α-MgCl2 (ε_biax = +3% in the (0001) plane, all other strains zero) was studied in PBE+D3(BJ), where its nearest-neighbor distance averaged over all atoms equals 2.534 Å, its distance from chlorine to the closest atom in its first coordination shell equals 2.534 Å and its maximum first-shell bond length around chlorine equals 2.534 Å.
Within PBE+D3(BJ), Ga4Se3S (space group R3m) (+1.6% biaxial strain in the (0001) plane, other dimensions held) is found to have a nearest-neighbor distance averaged over all atoms of 2.450 Å, a distance from selenium to the closest atom in its first coordination shell of 2.481 Å and a maximum first-shell bond length around selenium of 2.483 Å.
Within DFT-PBE, InAlNAs (space group P3m1) (in the InGaNAs lattice) is found to have a nearest-neighbor distance averaged over all atoms of 2.127 Å and a mean radius of the first coordination shell around the aluminum site of 1.892 Å.
Within DFT (r2SCAN), MgInAlO4 (space group Imma) (-2.25% biaxial strain in the (001) plane, other dimensions held) is found to have a nearest-neighbor distance averaged over all atoms of 1.951 Å, a distance from aluminum to the closest atom in its first coordination shell of 1.900 Å and a maximum first-shell bond length around aluminum of 1.955 Å.
Within DFT-PBEsol, LiNa7O4 (space group C2/m) (in the LiAg7O4 lattice) is found to have a nearest-neighbor distance averaged over all atoms of 2.124 Å and a mean distance d_avg of the 2 nearest atoms from the Na site of 2.309 Å.
GeSi3 (space group P-4m2) (ε_biax = +3% in the (100) plane, all other strains zero) was studied in DFT-PBE, where its nearest-neighbor distance averaged over all atoms equals 2.431 Å, its distance from germanium to the closest atom in its first coordination shell equals 2.456 Å and its maximum first-shell bond length around germanium equals 2.482 Å.
Within DFT (r2SCAN), AuGaNBr (space group R3m) (on the lattice of AuGaNCl) is found to have a nearest-neighbor distance averaged over all atoms of 2.363 Å and a mean distance d_avg of the 6 nearest atoms from the Br site of 2.875 Å.
Within DFT-PBEsol, a 2D slab of VMoO5 (-1% in-plane uniaxial strain perpendicular to the shortest lattice vector) is found to have a nearest-neighbor distance averaged over all atoms of 1.713 Å, a thickness between the outermost atoms of 6.289 Å, a distance from molybdenum to the closest atom in its first coordination shell of 1.773 Å, a maximum first-shell bond length around molybdenum of 1.773 Å and a resulting in-plane strain in the transverse direction of -0.097 %.
HfSn3O8 (space group C2/m) (ε_biax = +2.4% in the (001) plane, all other strains zero) was studied in DFT-PBEsol, where its nearest-neighbor distance averaged over all atoms equals 2.100 Å, its distance from hafnium to the closest atom in its first coordination shell equals 2.100 Å and its maximum first-shell bond length around hafnium equals 2.109 Å.
VReS2Se2 (space group P3m1) (in the MoReS2Se2 lattice) was studied in PBE+D3(BJ), where its nearest-neighbor distance averaged over all atoms equals 2.426 Å and its mean distance d_avg of the 6 nearest atoms from the V site equals 2.378 Å.
Within DFT-PBE, BaSrTi2O6 (space group R3m) (ε_biax = -2.4% in the (0001) plane, all other strains zero) is found to have a nearest-neighbor distance averaged over all atoms of 2.065 Å, a distance from titanium to the closest atom in its first coordination shell of 1.895 Å and a maximum first-shell bond length around titanium of 1.896 Å.
A sheet of GeSnO2 was studied in DFT-PBEsol, where its nearest-neighbor distance averaged over all atoms equals 2.042 Å, its thickness between the outermost atoms equals 2.349 Å, its unit-cell parameter a equals 4.098 Å, its lattice parameter b equals 9.756 Å and its mean distance d_avg of the 4 nearest atoms from the Ge site equals 2.077 Å.
Within DFT-PBE, RbSrLaTeO6 (space group F-43m) (ε_biax = +1.6% in the (111) plane, all other strains zero) (remark: doubtful: the cells may differ in a second way, such as a distortion that only some of them made, so their differences needn't come from the stated change) is found to have a nearest-neighbor distance averaged over all atoms of 2.194 Å, a distance from oxygen to the closest atom in its first coordination shell of 1.963 Å and a maximum first-shell bond length around oxygen of 1.983 Å.
TiSSe (space group R3m) (on the lattice of MoSSe) was studied in PBE+D3(BJ), where its nearest-neighbor distance averaged over all atoms equals 2.429 Å and its mean distance d_avg of the 6 nearest atoms from the Ti site equals 2.457 Å.
Within DFT-PBE, Fe3CoPt3Ni5 (space group Pmm2) (-2.25% biaxial strain in the (001) plane, other dimensions held) is found to have a nearest-neighbor distance averaged over all atoms of 2.521 Å, a distance from iron to the closest atom in its first coordination shell of 2.458 Å and a maximum first-shell bond length around iron of 2.673 Å.
Within rev-vdW-DF2, MgGe2O3 (space group P4mm) (in the MgSn2O3 lattice) is found to have a nearest-neighbor distance averaged over all atoms of 2.063 Å and a mean distance d_avg of the 4 nearest atoms from the Ge site of 2.149 Å.
Within DFT-PBE, Bi7Sb (space group R3m) (+2% uniaxial deformation along [0001], cell otherwise fixed) is found to have a nearest-neighbor distance averaged over all atoms of 3.063 Å, a distance from bismuth to the closest atom in its first coordination shell of 3.028 Å and a maximum first-shell bond length around bismuth of 3.105 Å.
Within DFT-PBEsol, LuRe6Sn6 (space group P6/mmm) (+2.4% biaxial strain in the (0001) plane, other dimensions held) is found to have a nearest-neighbor distance averaged over all atoms of 2.856 Å, a distance from lutetium to the closest atom in its first coordination shell of 3.169 Å and a maximum first-shell bond length around lutetium of 3.615 Å.
Within DFT-PBE, Co3PtSi4 (space group R3) (+2% uniaxial deformation along [0001], cell otherwise fixed) is found to have a nearest-neighbor distance averaged over all atoms of 2.377 Å, a distance from platinum to the closest atom in its first coordination shell of 2.440 Å and a maximum first-shell bond length around platinum of 2.818 Å.
KLiTe (space group P4/nmm) (+3% biaxial strain in the (001) plane, other dimensions held) was studied in DFT-PBEsol, where its nearest-neighbor distance averaged over all atoms equals 3.099 Å, its distance from lithium to the closest atom in its first coordination shell equals 2.881 Å and its maximum first-shell bond length around lithium equals 2.881 Å.
Within DFT-PBE, ZnWF6 (space group R-3) (in the MnWF6 lattice) is found to have a nearest-neighbor distance averaged over all atoms of 1.999 Å and a mean distance d_avg of the 6 nearest atoms from the Zn site of 2.060 Å.
Within DFT-PBEsol, SnSiO4 (space group Pmn21) (ε_biax = +1.5% in the (100) plane, all other strains zero) is found to have a nearest-neighbor distance averaged over all atoms of 1.879 Å, a distance from tin to the closest atom in its first coordination shell of 2.012 Å and a maximum first-shell bond length around tin of 2.128 Å.
AuGaO2 (space group P4/mmm) (in the AuInO2 lattice) was studied in PBE+D3(BJ), where its nearest-neighbor distance averaged over all atoms equals 2.159 Å and its mean distance d_avg of the 4 nearest atoms from the Ga site equals 1.990 Å.
Cu2MnGeS4 (space group Pmn21) (+1.5% shear strain between [001] and [100]) was studied in DFT-PBE, where its nearest-neighbor distance averaged over all atoms equals 2.297 Å, its distance from copper to the closest atom in its first coordination shell equals 2.300 Å and its maximum first-shell bond length around copper equals 2.329 Å.